{"compound": "CrMoRu6Al4", "space_group": "Amm2, orthorhombic", "method": "MACE-MPA-0 (machine-learned potential)", "shear modulus (Hill average) [GPa]": 127.8, "Young's modulus (Hill average) [GPa]": 326.8, "highest zone-centre vibration of the computed cell [cm⁻¹]": 322.2, "energy of mixing from CrRu3Al2 and MoRu3Al2 in the Cmmm structure [meV/atom]": -6.220, "Poisson's ratio (Hill average)": 0.279, "longitudinal speed of sound in a polycrystal [km/s]": 6.951}
{"compound": "CsRbBr2F12", "space_group": "R-3m", "method": "PET-MAD-S 1.6 (machine-learned potential)", "shear modulus (Hill average) [GPa]": 5.39, "Young's modulus (Hill average) [GPa]": 14.58, "elastic constant C11 [GPa]": 33.73, "elastic constant C12 [GPa]": 12.95, "elastic constant C13 [GPa]": 5.17, "elastic constant C33 [GPa]": 35.01}
{"compound": "NbPb2", "space_group": "Fddd", "method": "PET-MAD-S 1.6 (machine-learned potential)", "shear modulus (Hill average) [GPa]": 41.76, "Young's modulus (Hill average) [GPa]": 107.0, "Poisson's ratio (Hill average)": 0.281, "longitudinal speed of sound in a polycrystal [km/s]": 3.442, "transverse speed of sound in a polycrystal [km/s]": 1.899, "elastic Debye temperature [K]": 217.7}
{"compound": "SiGeBi2Te6", "space_group": "P31m, trigonal", "method": "DFT-LDA", "shear modulus (Hill average) [GPa]": 15.11, "Young's modulus (Hill average) [GPa]": 38.41, "highest zone-centre vibration of the computed cell [cm⁻¹]": 397.6, "Poisson's ratio (Hill average)": 0.271}
{"compound": "LaPt4Au8", "space_group": "I4/mmm, tetragonal", "method": "MACE-MPA-0 (machine-learned potential)", "shear modulus (Hill average) [GPa]": 28.20, "Young's modulus (Hill average) [GPa]": 78.64, "elastic constant C11 [GPa]": 198.9, "elastic constant C12 [GPa]": 91.47, "elastic constant C13 [GPa]": 94.12, "elastic constant C33 [GPa]": 163.2}
{"compound": "B7N4P3", "space_group": "Imm2, orthorhombic", "method": "SevenNet-l3i5+D3(BJ) (machine-learned potential)", "remark": "doubtful: it relaxed to a cell whose proportions differ from the given one's by over 8%", "shear modulus (Hill average) [GPa]": 167.3, "Young's modulus (Hill average) [GPa]": 411.9, "Poisson's ratio (Hill average)": 0.231, "Vickers hardness (empirical estimate) [GPa]": 25.26}
{"compound": "HfPt4S4Se6", "space_group": "Cm, monoclinic", "method": "MACE-MPA-0+D3(BJ) (machine-learned potential)", "shear modulus (Hill average) [GPa]": 19.51, "Young's modulus (Hill average) [GPa]": 51.98, "Poisson's ratio (Hill average)": 0.332}
{"compound": "CoPtCu2", "space_group": "I4/mmm", "method": "PET-OMat-S (machine-learned potential)", "shear modulus (Hill average) [GPa]": 55.18, "Young's modulus (Hill average) [GPa]": 149.2, "elastic constant C11 [GPa]": 213.3, "elastic constant C12 [GPa]": 145.9, "elastic constant C13 [GPa]": 148.0, "elastic constant C33 [GPa]": 199.5}
{"compound": "ScFeCo2C", "space_group": "P4/mmm, tetragonal", "method": "MACE-MPA-0 (machine-learned potential)", "shear modulus (Hill average) [GPa]": 74.04, "Young's modulus (Hill average) [GPa]": 192.3, "elastic constant C11 [GPa]": 268.9, "elastic constant C12 [GPa]": 84.73, "elastic constant C13 [GPa]": 105.0, "elastic constant C33 [GPa]": 316.5}
{"compound": "LuCl2Br", "space_group": "C2/m", "method": "PET-MAD-S 1.6+D3(BJ) (machine-learned potential)", "shear modulus (Hill average) [GPa]": 5.96, "Young's modulus (Hill average) [GPa]": 15.62, "highest zone-centre vibration of the computed cell [cm⁻¹]": 260.1, "Poisson's ratio (Hill average)": 0.310}
{"compound": "Nb2V3Al", "space_group": "R-3m, rhombohedral", "method": "PET-MAD-S 1.6 (machine-learned potential)", "shear modulus (Hill average) [GPa]": 51.99, "Young's modulus (Hill average) [GPa]": 139.0, "elastic constant C11 [GPa]": 191.7, "elastic constant C12 [GPa]": 124.2, "elastic constant C13 [GPa]": 94.80, "elastic constant C33 [GPa]": 268.4}
{"compound": "Ca10N4SeS3", "space_group": "P1", "method": "GGA-PBEsol", "shear modulus (Hill average) [GPa]": 32.91, "Young's modulus (Hill average) [GPa]": 84.16, "highest zone-centre vibration of the computed cell [cm⁻¹]": 448.6, "energy of mixing from Ca5N2Se2 and Ca5N2S2 in the C2/m structure [meV/atom]": 1.380, "Poisson's ratio (Hill average)": 0.279, "longitudinal speed of sound in a polycrystal [km/s]": 6.121}
{"compound": "Sc5Sb3PSe", "space_group": "Cm, monoclinic", "method": "PET-OMat-S (machine-learned potential)", "shear modulus (Hill average) [GPa]": 40.76, "Young's modulus (Hill average) [GPa]": 102.7, "highest zone-centre vibration of the computed cell [cm⁻¹]": 296.9, "energy of mixing from Sc5Sb4Se and Sc5P4Se in the I4/m structure [meV/atom]": 28.48, "Poisson's ratio (Hill average)": 0.260, "longitudinal speed of sound in a polycrystal [km/s]": 5.009}
{"compound": "In9GaSn2", "space_group": "Pmmm, orthorhombic", "method": "PET-OMAD-S (machine-learned potential)", "remark": "doubtful: it relaxed to a cell whose proportions differ from the given one's by over 8%", "shear modulus (Hill average) [GPa]": 4.84, "Young's modulus (Hill average) [GPa]": 14.01, "Poisson's ratio (Hill average)": 0.446, "longitudinal speed of sound in a polycrystal [km/s]": 2.601, "transverse speed of sound in a polycrystal [km/s]": 0.811, "elastic Debye temperature [K]": 93.81}
{"compound": "MgRuIrGe", "space_group": "F-43m, cubic", "method": "SevenNet-l3i5 (machine-learned potential)", "shear modulus (Hill average) [GPa]": 61.93, "Young's modulus (Hill average) [GPa]": 167.6, "elastic constant C11 [GPa]": 251.8, "elastic constant C12 [GPa]": 160.1, "elastic constant C44 [GPa]": 75.78, "Poisson's ratio (Hill average)": 0.353}
{"compound": "Hf2Fe2IrRhAlIn", "space_group": "I212121, orthorhombic", "method": "PET-OMat-S (machine-learned potential)", "shear modulus (Hill average) [GPa]": 88.98, "Young's modulus (Hill average) [GPa]": 228.3, "highest zone-centre vibration of the computed cell [cm⁻¹]": 298.7, "energy of mixing from Hf2Fe2IrRhAl2 and Hf2Fe2IrRhIn2 in the P-4m2 structure [meV/atom]": 5.123, "Poisson's ratio (Hill average)": 0.283, "longitudinal speed of sound in a polycrystal [km/s]": 4.906}
{"compound": "Ga6NP3As2", "space_group": "Pm, monoclinic", "method": "PET-MAD-S 1.6 (machine-learned potential)", "shear modulus (Hill average) [GPa]": 50.15, "Young's modulus (Hill average) [GPa]": 124.8, "Poisson's ratio (Hill average)": 0.244, "Vickers hardness (empirical estimate) [GPa]": 7.573, "longitudinal speed of sound in a polycrystal [km/s]": 5.540, "transverse speed of sound in a polycrystal [km/s]": 3.223}
{"compound": "Pt2Pd3Cu", "space_group": "P4/mmm", "method": "MACE-MPA-0 (machine-learned potential)", "shear modulus (Hill average) [GPa]": 60.56, "Young's modulus (Hill average) [GPa]": 163.7, "elastic constant C11 [GPa]": 299.6, "elastic constant C12 [GPa]": 101.9, "elastic constant C13 [GPa]": 158.9, "elastic constant C33 [GPa]": 216.3}
{"compound": "SrPdSb", "space_group": "P-6m2, hexagonal", "method": "PET-OMat-S (machine-learned potential)", "shear modulus (Hill average) [GPa]": 16.72, "Young's modulus (Hill average) [GPa]": 45.59, "elastic constant C11 [GPa]": 103.6, "elastic constant C12 [GPa]": 74.97, "elastic constant C13 [GPa]": 39.22, "elastic constant C33 [GPa]": 50.25}
{"compound": "Ta4WC5", "space_group": "C2/m", "method": "MACE-MPA-0 (machine-learned potential)", "shear modulus (Hill average) [GPa]": 193.2, "Young's modulus (Hill average) [GPa]": 497.1, "Poisson's ratio (Hill average)": 0.286, "longitudinal speed of sound in a polycrystal [km/s]": 6.661, "transverse speed of sound in a polycrystal [km/s]": 3.645, "elastic Debye temperature [K]": 543.3}
{"compound": "cubic double perovskite Sr2CrNbO6", "method": "GGA-PBEsol", "remark": "not the ground state", "shear modulus (Hill average) [GPa]": 106.0, "Young's modulus (Hill average) [GPa]": 266.1, "elastic constant C11 [GPa]": 350.6, "elastic constant C12 [GPa]": 97.28, "elastic constant C44 [GPa]": 94.01, "largest spin moment on one atom [μB]": 2.592}
{"compound": "LaTaN2O", "space_group": "Pbcm, orthorhombic", "method": "GGA-PBEsol", "shear modulus (Hill average) [GPa]": 99.89, "Young's modulus (Hill average) [GPa]": 259.7, "Poisson's ratio (Hill average)": 0.300, "longitudinal speed of sound in a polycrystal [km/s]": 6.125, "transverse speed of sound in a polycrystal [km/s]": 3.273}
{"compound": "Cd4SeS3", "space_group": "Amm2, orthorhombic", "method": "MACE-MPA-0 (machine-learned potential)", "shear modulus (Hill average) [GPa]": 12.21, "Young's modulus (Hill average) [GPa]": 33.68, "energy of mixing from CdSe and CdS in the P42/mnm structure [meV/atom]": 5.466, "Poisson's ratio (Hill average)": 0.379, "longitudinal speed of sound in a polycrystal [km/s]": 3.724, "transverse speed of sound in a polycrystal [km/s]": 1.642}
{"compound": "SrNbNO2", "space_group": "I4cm, tetragonal", "method": "HSE", "shear modulus (Hill average) [GPa]": 85.08, "Young's modulus (Hill average) [GPa]": 204.0, "elastic constant C11 [GPa]": 280.5, "elastic constant C12 [GPa]": 73.42, "elastic constant C13 [GPa]": 72.88, "elastic constant C33 [GPa]": 113.8}